Simulation summary

compound & symmetry & case & functional & result \\
\hline
monoclinic ScBr2I & C2/m, monoclinic & +1.2% biaxial strain in the (001) plane & RS-DDH & calculated smallest direct gap 4.567 eV \\
tetragonal AlCuV & P4/nmm, tetragonal & - & BEEF-vdW & formation energy -0.19 eV/atom \\
tetragonal O & I4/mmm, tetragonal & at 4 GPa & optB88-vdW & calculated band gap 0.00 eV \\
InBr & Cmcm & -4.5% biaxial strain in the (010) plane, other dimensions held & AM05 & energy relative to the unstrained cell 20.30 meV/atom; mean in-plane stress, positive in tension -2.541 GPa \\